First-principles data

Compound; Case; Theory; Remark; Desorption energy E_des of the volatile product [eV]
a-SiO2 with 2.1 OSiMe3/nm² and 2.1 OH/nm²; etch step (*O)3Si(OH) + HF(g) + NH3(g) → (*O)2SiF(OH) + *OH + NH3(g) (HF breaking the Si-O back bond, with NH3 as the proton's relay), at the Si that starts bonded to O at 1.60, O at 1.61, O at 1.62 and O at 1.65 Å, whose 1.61 Å bond breaks, 1.45 nm² cell; r2SCAN+rVV10; "not checked against measurements; a better way to the gas may need less; one patch of a glass that a learned potential made; one site of one small amorphous model"; 0.63